When a vacancy on O's site in β-gallium oxide (neutral defect on the three-coordinate oxygen site adjoining two Ga-centered octahedra, averaged over crystal directions) is calculated with PBEsol (partly with r2SCAN force constants) + T-matrix and Boltzmann transport (remark: the same calculation in r2SCAN missed its lab check; a lower structure may have been missed; this charge state may not be the stable one), the defect density required to reduce the lattice thermal conductivity by 10% at 300 K is 3.2e+19 per cm³ and the defect density required to reduce the lattice thermal conductivity by 50% at 300 K is 6.9e+20 per cm³.
When the point defect Ru_C in 4H-silicon carbide (4H stacking, uncharged defect on the k site of the C sublattice, mean over directions) is calculated with r2SCAN + T-matrix and Boltzmann transport (remark: this method missed its lab check), the defect density required to reduce the lattice thermal conductivity by 10% at 300 K is 2.4e+18 per cm³ and the defect density required to reduce the lattice thermal conductivity by 50% at 300 K is 4.7e+19 per cm³.
We ran PBEsol (partly with r2SCAN force constants) + T-matrix and Boltzmann transport on the point defect N_i in cubic diamond (carbon) (defect charge +1, carrier-phonon scattering not included) (remark: the same calculation in r2SCAN missed its lab check on dopants that give free carriers; from a small supercell, whose images affect the defect strongly; the force constants are rough) and found that its defect density required to reduce the lattice thermal conductivity by 10% at 300 K is 1.9e+18 per cm³ and its defect density required to reduce the lattice thermal conductivity by 50% at 300 K is 2.6e+19 per cm³.
We ran PBEsol (partly with r2SCAN force constants) + T-matrix and Boltzmann transport on the point defect W_B in cubic boron arsenide (net charge -1, off-centre W in the optimised geometry, akin to an interstitial with an adjacent vacancy, scattering by mobile carriers omitted) (remark: the same calculation in r2SCAN missed its lab check on dopants that give free carriers; rough, as its electronic state depends on the k-points; sensitive to a small gap between the defect's levels) and found that its defect density required to reduce the lattice thermal conductivity by 10% at 300 K is 2.1e+17 per cm³ and its defect density required to reduce the lattice thermal conductivity by 50% at 300 K is 2e+18 per cm³.
When the point defect Na_Ga in GaAs (gallium arsenide) (defect charge -2, carrier-phonon scattering not included) is calculated with HSE06 (partly with r2SCAN force constants) + T-matrix and Boltzmann transport (remark: the same calculation in r2SCAN missed its lab check on dopants that give free carriers; the defect's scattering is probably a little low), the defect density required to reduce the lattice thermal conductivity by 10% at 300 K is 3.2e+18 per cm³ and the defect density required to reduce the lattice thermal conductivity by 50% at 300 K is 7.3e+19 per cm³.
We ran r2SCAN + T-matrix and Boltzmann transport on interstitial Zn in diamond-cubic Ge (Fd-3m) (neutral) (remark: this method missed its lab check; sensitive to a small gap between the defect's levels) and found that its defect density required to reduce the lattice thermal conductivity by 10% at 300 K is 8.4e+18 per cm³ and its defect density required to reduce the lattice thermal conductivity by 50% at 300 K is 1.8e+20 per cm³.
When Sb on Mg's site in MgO (Fm-3m) (charge +1, no free-carrier scattering) is calculated with r2SCAN + T-matrix and Boltzmann transport (remark: this method missed its lab check on dopants that give free carriers; the defect's scattering is probably a little low), the defect density required to reduce the lattice thermal conductivity by 10% at 300 K is 1.7e+19 per cm³ and the defect density required to reduce the lattice thermal conductivity by 50% at 300 K is 2.5e+20 per cm³.
We ran HSE06 (partly with r2SCAN force constants) + T-matrix and Boltzmann transport on the point defect B_i in AlN (aluminum nitride) (+3 charge state, excluding phonon scattering by free carriers, isotropic average) (remark: the same calculation in r2SCAN missed its lab check on dopants that give free carriers; the defect's scattering is probably a little low; from a small supercell, whose images affect the defect strongly) and found that its defect density required to reduce the lattice thermal conductivity by 10% at 300 K is 3.5e+18 per cm³ and its defect density required to reduce the lattice thermal conductivity by 50% at 300 K is 5.1e+19 per cm³.
When the point defect Au_Sn in cassiterite (tin dioxide) (+1 charge state, excluding phonon scattering by free carriers, isotropic average) is calculated with r2SCAN + T-matrix and Boltzmann transport (remark: this method missed its lab check on dopants that give free carriers; the defect's scattering is probably a little low), the defect density required to reduce the lattice thermal conductivity by 10% at 300 K is 5.6e+19 per cm³ and the defect density required to reduce the lattice thermal conductivity by 50% at 300 K is 7.8e+20 per cm³.
We ran HSE06 (partly with r2SCAN force constants) + T-matrix and Boltzmann transport on the point defect Pb_In in InP (indium phosphide) (defect charge +1, carrier-phonon scattering not included) (remark: the same calculation in r2SCAN missed its lab check on dopants that give free carriers; the defect's scattering is probably a little low) and found that its defect density required to reduce the lattice thermal conductivity by 10% at 300 K is 3.2e+18 per cm³ and its defect density required to reduce the lattice thermal conductivity by 50% at 300 K is 6.6e+19 per cm³.
We ran r2SCAN + T-matrix and Boltzmann transport on the point defect Ge_As in InAs (indium arsenide) (defect charge -1, carrier-phonon scattering not included) (remark: this method missed its lab check on dopants that give free carriers; the defect's scattering is probably a little low; the change in the bonds probably reaches beyond the atoms calculated; the host's gap nearly or wholly closes in this functional) and found that its defect density required to reduce the lattice thermal conductivity by 10% at 300 K is 9e+19 per cm³.
We ran r2SCAN + T-matrix and Boltzmann transport on the point defect Zr_Al in zinc-blende aluminum phosphide (defect charge +1, carrier-phonon scattering not included) (remark: this method missed its lab check on dopants that give free carriers; the defect's scattering is probably a little low) and found that its defect density required to reduce the lattice thermal conductivity by 10% at 300 K is 2.9e+18 per cm³ and its defect density required to reduce the lattice thermal conductivity by 50% at 300 K is 5.9e+19 per cm³.
We ran PBEsol (partly with r2SCAN force constants) + T-matrix and Boltzmann transport on the point defect Mg_i in beta-silicon nitride (P63/m) (+2 charge state, excluding phonon scattering by free carriers, isotropic average) (remark: the same calculation in r2SCAN missed its lab check on dopants that give free carriers; the defect's scattering is probably a little low; this method makes the pure crystal's conductivity far too high; a defect's relative effect may be much too large; rough, as an atom is too loosely held to be harmonic) and found that its defect density required to reduce the lattice thermal conductivity by 10% at 300 K is 2.3e+19 per cm³ and its defect density required to reduce the lattice thermal conductivity by 50% at 300 K is 3.1e+20 per cm³.
When the point defect Si_i in c-boron nitride (charge-neutral) is calculated with PBEsol (partly with r2SCAN force constants) + T-matrix and Boltzmann transport (remark: the same calculation in r2SCAN missed its lab check; from a small supercell, whose images affect the defect strongly), the defect density required to reduce the lattice thermal conductivity by 10% at 300 K is 2e+18 per cm³ and the defect density required to reduce the lattice thermal conductivity by 50% at 300 K is 2.6e+19 per cm³.
We ran HSE06 (partly with r2SCAN force constants) + T-matrix and Boltzmann transport on the point defect P_O in alpha-alumina (R-3c) (charge state +5, off-site P (interstitial–vacancy-like), free-carrier scattering neglected, directionally averaged) (remark: the same calculation in r2SCAN missed its lab check on dopants that give free carriers; the defect's scattering is probably a little low) and found that its defect density required to reduce the lattice thermal conductivity by 10% at 300 K is 1.3e+19 per cm³ and its defect density required to reduce the lattice thermal conductivity by 50% at 300 K is 1.8e+20 per cm³.
We ran r2SCAN + T-matrix and Boltzmann transport on the point defect Ti_Zn in ZnInGaO4 (indium gallium zinc oxide) (R3m) (ordered structure, charge state +2, phonon-carrier scattering neglected, directionally averaged) (remark: this method missed its lab check on dopants that give free carriers; the defect's scattering is probably a little low; the real, disordered material conducts heat much less well) and found that its defect density required to reduce the lattice thermal conductivity by 10% at 300 K is 7e+19 per cm³.
We ran PBEsol (partly with r2SCAN force constants) + T-matrix and Boltzmann transport on the point defect Re_Si in zinc-blende Ge0.5Si0.5 (ordered structure, -1 charge state, electron-phonon scattering neglected) (remark: the same calculation in r2SCAN missed its lab check on dopants that give free carriers; the real, disordered material conducts heat much less well) and found that its defect density required to reduce the lattice thermal conductivity by 10% at 300 K is 8.2e+17 per cm³ and its defect density required to reduce the lattice thermal conductivity by 50% at 300 K is 3e+19 per cm³.
When the point defect W_Ga in GaP (gallium phosphide) (defect charge +1, spin moment 2 μB, phonon-electron scattering not included) is calculated with r2SCAN + T-matrix and Boltzmann transport (remark: this method missed its lab check on dopants that give free carriers; the defect's scattering is probably a little low; leaves out scattering by the defect's spin or reorientation), the defect density required to reduce the lattice thermal conductivity by 10% at 300 K is 2.2e+18 per cm³ and the defect density required to reduce the lattice thermal conductivity by 50% at 300 K is 3.7e+19 per cm³.
When the point defect Si_i in zinc-blende boron phosphide (defect charge +2, carrier-phonon scattering not included) is calculated with r2SCAN + T-matrix and Boltzmann transport (remark: this method missed its lab check on dopants that give free carriers), the defect density required to reduce the lattice thermal conductivity by 10% at 300 K is 3.1e+18 per cm³ and the defect density required to reduce the lattice thermal conductivity by 50% at 300 K is 5.7e+19 per cm³.
When the point defect As_O in monoclinic hafnium oxide (threefold-coordinated O site, -1 charge state, off-center As, free-carrier scattering neglected, directionally averaged) is calculated with PBEsol (partly with r2SCAN force constants) + T-matrix and Boltzmann transport (remark: the same calculation in r2SCAN missed its lab check on dopants that give free carriers; the defect's scattering is probably a little low; the host's anharmonic force constants fit less well than usual), the defect density required to reduce the lattice thermal conductivity by 10% at 300 K is 2.4e+19 per cm³ and the defect density required to reduce the lattice thermal conductivity by 50% at 300 K is 3.8e+20 per cm³.
We ran HSE06 (partly with r2SCAN force constants) + T-matrix and Boltzmann transport on the point defect Ti_In in c-indium oxide (indium site of C2 point symmetry, charge q = +1, scattering from mobile carriers omitted) (remark: the same calculation in r2SCAN missed its lab check on dopants that give free carriers; the defect's scattering is probably a little low) and found that its defect density required to reduce the lattice thermal conductivity by 10% at 300 K is 2e+20 per cm³.
When Fe on Ga's site in wurtzite GaN (P63mc) (neutral, 5 unpaired electrons, averaged over directions) is calculated with PBEsol (partly with r2SCAN force constants) + T-matrix and Boltzmann transport (remark: the same calculation in r2SCAN missed its lab check; leaves out scattering by the defect's spin or reorientation), the defect density required to reduce the lattice thermal conductivity by 10% at 300 K is 8.7e+19 per cm³.
When Mo on Si's site in diamond cubic Si (Fd-3m) (neutral, 2 unpaired electrons) is calculated with r2SCAN + T-matrix and Boltzmann transport (remark: this method missed its lab check; leaves out scattering by the defect's spin or reorientation), the defect density required to reduce the lattice thermal conductivity by 10% at 300 K is 3.3e+18 per cm³ and the defect density required to reduce the lattice thermal conductivity by 50% at 300 K is 6.9e+19 per cm³.
We ran r2SCAN + T-matrix and Boltzmann transport on the point defect Ni_i in AlSb (aluminum antimonide) (charge-neutral) (remark: this method missed its lab check) and found that its defect density required to reduce the lattice thermal conductivity by 10% at 300 K is 5.4e+18 per cm³ and its defect density required to reduce the lattice thermal conductivity by 50% at 300 K is 7.7e+19 per cm³.